β-phase ZrF4(100), reaction Zr(py)* + pyridine(g) → Zr(py)2* (py = pyridine) at a top Zr atom (originally bonded to 6 F), 1.54 nm² cell by rev-vdW-DF2//r2SCAN+rVV10 (remark: not checked against measurements; a state may be metastable) → ΔE_rxn for the ligand-uptake step -0.87 eV
gas-phase TaCl(OH) fragmentation yielding TaCl and OH by ωB97M-V//ωB97X-D3(BJ) (remark: not checked against measurements; includes a large, rough spin-orbit shift; a ground state's spin is unsure) → BDE(0 K) 5.42 eV
W(110) (clean surface), reaction FC6H4NH2 → C6H5FN* + H* (by C-H scission), 1.13 nm² cell by rev-vdW-DF2//r2SCAN+rVV10 (remark: r2SCAN+rVV10 missed its lab check on barriers) → activation energy from the adsorbed state 0.87 eV, transition-state energy relative to the separated reactants -2.19 eV
N2 dissociation (N2* → 2 N*) on Ir(111) with 7.8 preadsorbed NH per nm², 1.03 nm² cell by RPBE//rev-vdW-DF2 (remark: the layer rearranges into a higher form than its reference, and a lower one may exist; the reactant is unbound in this method, so this means little) → forward activation barrier from the adsorbed reactant 3.84 eV
low-density amorphous InGaZnO4 (5.53 g/cm³), O atom (bonded to 1 Ga and 2 Zn at 1.83 to 1.96 Å), defect-free, quenched sample 2 by r2SCAN with semicore states (remark: such values missed their lab check; a learned potential made the glass) → ¹⁷O NMR quadrupolar coupling parameter C_Q 3.06 MHz
CH4 adsorbed on hydroxylated monoclinic ZrO2(-111), with 4.5 bridging OH per nm², coverage 0.75 per nm², intact by rev-vdW-DF2//r2SCAN+rVV10 (remark: not checked against measurements) → adsorption energy (negative if bound) -0.21 eV
organosilicate glass (SiCOH) with 25% of its bridges as Si-CH2-Si (Si32C16O48H32 model), reaction Si-O + H2 → Si-H + H-O of one molecule with one Si-O bond, at one 1.63 Å bond picked as typical, with the attacked Si bonded to 4 O, and the leaving O to 2 Si at an angle of 144° to the bond, with the molecule beside it, before it reacts by r2SCAN+rVV10 (remark: the glass is a bond-switching model) → QTAIM charge of the attacked Si center 3.28 e, Bader charge on the leaving O atom -1.64 e, Bader charge on the attacking H atom of the molecule -0.02 e, Bader charge q(H) of the transferred atom 0.02 e
oxygen interstitial defect in amorphous In-Ga-Zn oxide of metal composition In:Ga:Zn = 2:1:1, charge -1, with O bonded to In at 2.13 Å, In at 2.16 Å, In at 2.25 Å by r²SCAN (remark: a learned potential made the glass) → Bader charge on that O atom -0.98 e
TiN(111), with a full layer of O in the places of the next N, band of the antisymmetric Ti-O stretch of O bonded to three Ti (22 modes per cell), 0.9 nm² cell by r2SCAN+rVV10 (remark: such values missed their lab check in r2SCAN+rVV10; an idealized termination; less sure, as it couples to atoms that were held) → ω_harm (lowest mode of the band) 371 cm⁻¹, harmonic wave number of the uppermost mode in the band 461 cm⁻¹
NH3-mediated Ge–Si bond hydrolysis in GeH2(SiH3)–SiH3 (SiGe cluster model) in water, 3 further explicit waters, etchant at 1 mol/L, direct path with no adduct by r2SCAN-D4/SMD//B3LYP-D4 (remark: this method missed its lab check) → Gibbs free energy of the reactant complex relative to the separated reactants at 25 °C 28.0 kJ mol⁻¹, G_rel of the intermediate after bond scission and attachment of a new group to the center (25 °C, reference: separated reactants) 136.7 kJ mol⁻¹, ΔG‡(TS2, H transfer) measured from the separated reactants at 25 °C 134.1 kJ mol⁻¹, Gibbs energy ΔG of the post-reactive complex relative to the reactants at infinite separation (25 °C) 38.5 kJ mol⁻¹
wurtzite Al0.67Sc0.33N with In on 16.7% of the cation sites, stress-free, one quasi-random Al24Sc16In8N48 cell, single domain by r²SCAN (remark: not checked against measurements) → C11 282 GPa, C12 139 GPa, C13 124 GPa, C33 209 GPa, C44 87 GPa
zinc(II) oxide, substitutional manganese impurity at the zinc site (Mn_Zn), charge +1, spin 2, about Cs symmetry, nucleus: Zn with 4 O at 1.95 to 2.00 Å, 3.28 Å from the atom with the most spin by HSE (remark: the isotropic part lacks core polarization) → ⁶⁷Zn HFC tensor eigenvalue of least magnitude 0.96 MHz, intermediate-magnitude principal value of the ⁶⁷Zn hyperfine tensor 1.08 MHz, principal component of A(⁶⁷Zn) with the largest absolute value 1.56 MHz
gaseous RuOBr, name: bromooxoruthenium by PBE0-D3(BJ)//ωB97X-D3(BJ) (remark: not checked against measurements; an electronic state is unsure) → vertical photodetachment energy of the anion 3.04 eV
bare Cu(111), reaction [C2H3O2]* + HfCl4 → Cl* + [C2H3O2]HfCl3* at a full inhibitor layer of acetic acid (bound by AcOH → C2H3O2* + ½ H2; 6.7 per nm²), less one molecule per cell,, 1.48 nm² cell, gas at 10 Pa by transition-state theory on r2SCAN+rVV10 (remark: not checked against measurements; a higher saddle may lie on the way; from a constrained structure, not a true saddle; the product can fall back, so it assumes a further step that takes 1 s; with estimated vibrations) → base-10 logarithm of the per-site net rate in s⁻¹ at 150 °C, assuming no competing reactions -4.5, base-10 logarithm of the per-site net rate in s⁻¹ at 250 °C, assuming no competing reactions -3.7, base-10 logarithm of the per-site net rate in s⁻¹ at 350 °C, assuming no competing reactions -3.1
the gas-phase ion-pair formation e⁻ + VOBr2 → VOBr⁺ + Br⁻ + e⁻ by B2GP-PLYP-D3(BJ)//ωB97X-D3(BJ) (remark: not checked against measurements) → thermodynamic threshold (T = 0 K) 8.83 eV
H loss from HCHO* to give HCO* and H* on the Si-terminated (10-11) facet of hexagonal-phase MoSi2 by optB88-vdW//rev-vdW-DF2 (remark: not checked against measurements) → reaction energy relative to isolated adsorbed species, without coadsorbate interactions 0.06 eV
CF2 on fluorinated TiO2(101) (anatase) carrying 5.2 terminal F and 5.2 bridging F per square nanometre, coverage 0.86 per nm², reacted: CF3 (with F from the surface, on Ti) by ωB97M-V//r2SCAN+rVV10 (remark: not checked against measurements; other products may be lower) → reaction energy for chemisorption from the gas, with reaction at the surface (negative = exothermic) -0.47 eV
amorphous HfO2 surface with an OH density of 6.7 nm⁻², reaction O-[C4H12NSi]* + HfCp(OMe)3 → O-Hf(C5H5)(OMe)2* + [C4H12NSi]OMe (HfCp(OMe)3 = (cyclopentadienyl)trimethoxohafnium) at a full inhibitor layer of bis(dimethylamino)dimethylsilane (bound by SiMe2(NMe2)2 + H* → SiC4H12N* + C2H7N; 1.7 per nm²), less one molecule per cell,, 1.19 nm² cell, gas at 10 Pa by transition-state theory on r2SCAN+rVV10 (remark: not checked against measurements; one patch of a glass that a learned potential made; with estimated vibrations) → log10(A / s⁻¹) for the reaction from the adsorbed state at 250 °C 13.1, log10 of the first-order rate constant for reaction of the adsorbed species, in s⁻¹, at 250 °C -5.8
Si(100)-(2×1), with one Cl on each dimer atom, reaction Cl* + SiH3Cl → H* + SiH2Cl2, 1.18 nm² cell, gas at 10 Pa by transition-state theory on HSE06-D3(BJ)//r2SCAN+rVV10 (remark: r2SCAN+rVV10 missed its lab check on sticking probabilities) → base-10 logarithm of the per-site net rate in s⁻¹ at 150 °C, assuming no competing reactions -14.4, base-10 logarithm of the per-site net rate in s⁻¹ at 250 °C, assuming no competing reactions -11.5, base-10 logarithm of the per-site net rate in s⁻¹ at 350 °C, assuming no competing reactions -9.6, base-10 logarithm of the per-site net rate in s⁻¹ at 450 °C, assuming no competing reactions -8.1
Si vacancy near the interface of SiO2 on Si(001) under 1.5% biaxial tension, 2.1 Å into the Si from interface 1, at a site bonded to 4 Si by HSE (remark: one site in one model; the defect moves or rebonds away from this site; includes a wider rearrangement of the stack; this method missed its lab check; includes rebonding) → ΔQ (+2/0) 10.5 amu^½ Å
gas-phase reaction NbO(OtBu)3 → NbO(OtBu)2 + OtBu by a collision-limit estimate on CCSD(T)//PBE0-D3(BJ) (remark: not checked against measurements) → upper-limit estimate of log10(k∞ / s⁻¹) at T = 200 °C -31.0, upper-limit estimate of log10(k∞ / s⁻¹) at T = 300 °C -21.9, upper-limit estimate of log10(k∞ / s⁻¹) at T = 400 °C -15.5
Rh (single atom) / free-standing pristine 1L 1H-WS2 by HSE06+rVV10 on r2SCAN+rVV10 geometries (remark: the same calculation in r2SCAN+rVV10 missed its lab check) → maximum binding energy over all sites, relative to the free atom (positive = bound) 2.38 eV, energy at the top of the pass-through barrier, relative to the atom far from the sheet 2.27 eV
gas-phase reaction [InCl2(NEtMe)]2 → 2 InCl2(NEtMe) by a collision-limit estimate on PBE0-D3(BJ) (remark: not checked against measurements) → upper-limit estimate of log10(k∞ / s⁻¹) at T = 200 °C -5.7, upper-limit estimate of log10(k∞ / s⁻¹) at T = 300 °C -1.1, upper-limit estimate of log10(k∞ / s⁻¹) at T = 400 °C 2.1
ruthenium metal (P63/mmc), migration of a substitutional Ta impurity atom into a neighboring V_Ru, 2.7 Å jump with fractional vector 1, 1, 0 by r2SCAN + a wind-force scattering model (remark: this method missed its lab check; its sign is often wrong in transition metals) → electromigration wind-force coefficient K, Z*_wind × ρ, with j parallel to the jump vector (negative = force in the direction of electron flow) 104 micro-ohm cm
an isolated pair of neutral Mg and I atoms, lowest electronic state found, relative to the separate atoms by scalar-relativistic PBE0 (remark: not checked against measurements) → interaction energy at a separation of 1.8 Å 4.175 eV, interaction energy at a separation of 2 Å 0.346 eV, interaction energy at a separation of 2.2 Å -1.460 eV, interaction energy at a separation of 2.4 Å -2.179 eV
amorphous indium gallium zinc oxide with an atomic ratio of In:Ga:Zn = 2:1:2, O atom (bonded to 1 In, 1 Ga and 1 Zn; to 2 In, 1 Ga and 1 Zn without the defect; 1.97 Å from the defect) at an O vacancy (charge +2; the missing O was bonded to 1 Ga and 3 Zn; nearest metals Ga at 1.8 Å, Zn at 2.0 Å, Zn at 2.2 Å, Zn at 2.7 Å and In at 3.6 Å) by r²SCAN (remark: not checked against measurements; a learned potential made the glass; without the cell's charged background, about 0.2 eV higher per unit of positive charge; with the core hole its sign may differ) → O 1s XPS binding energy shift (initial-state approximation) referenced to the mean of all O sites in the defect-free film 0.01 eV, O 1s binding energy shift in the initial-state approximation, relative to the same atom without the defect 0.40 eV
[MoO3(C2H3O2)(H2O)]⁻ in aqueous solution, octahedral, singlet, ligand bound by 2 carboxyl O; ligand, in any protonation state: acetate by ωB97M-V/SMD//B3LYP-D4 with 12 explicit outer waters → net IAO charge on the outer-sphere waters -0.20 e
elementary step OH* → H* + O* on C49-TiSi2(021) with Si termination (cell axes a < c < b) by RPBE//rev-vdW-DF2 (remark: not checked against measurements) → reaction energy relative to isolated adsorbed species, without coadsorbate interactions -0.27 eV
tantalum monocarbide (Fm-3m), randomly distributed substitutional Si on Ta sites, 2.9 per 100 lattice sites, or 6% of the Ta sites by GGA-PBEsol → DOS at EF 0.27 states/(eV atom)
B19 RhMo, averaged over orientations, single crystal with fully diffuse surfaces by PBEsol + a Boltzmann size-effect model (remark: not checked against measurements; its bulk resistivity comes from a calculation that missed its lab check; the lattice has imaginary phonons at 295 K in one or more functionals) → 295 K resistivity of a 5 nm-thick film 17.4 micro-ohm cm, 295 K resistivity of a 10 nm-thick film 14.0 micro-ohm cm, 295 K resistivity of a 20 nm-thick film 12.3 micro-ohm cm, 295 K resistivity of a 50 nm-thick film 11.3 micro-ohm cm
amorphous Ga-Zn oxide (Ga:Zn = 1:1), hydroxyl's H at interstitial H (charge -1; with two electrons trapped on metals) by HSE06 on r2SCAN geometries (remark: such values missed their lab check, which had only other elements; a learned potential made the glass; some sites may ionize in a larger cell; most sites include a lasting rearrangement of the glass; most sites are probably less stable than at charge +1) → mean magnitude of the ²H quadrupolar coupling constant C_Q over 8 sites 0.240 MHz, smallest ²H NMR quadrupolar coupling magnitude C_Q in a set of 8 sites 0.177 MHz, upper end of the range of ²H C_Q magnitudes at 8 sites 0.287 MHz, site-to-site variation in the absolute ²H quadrupole coupling constant C_Q (1σ, 8 sites) 0.037 MHz
3C-SiC (F-43m), Ca on C's site, charge +3, 1 unpaired electron, Ca relaxed off the site, no free-carrier scattering by PBEsol (partly with r2SCAN force constants) + T-matrix and Boltzmann transport (remark: the same calculation in r2SCAN missed its lab check on dopants that give free carriers; the defect's scattering is probably a little low; leaves out scattering by the defect's spin or reorientation; may not be converged in the phonon mesh; rough, as it's largely extrapolated to long waves; from a small supercell, whose images affect the defect strongly) → lattice part of the thermal conductivity at 300 K with 1 × 10²¹ defects per cm³ 58.6 W/m·K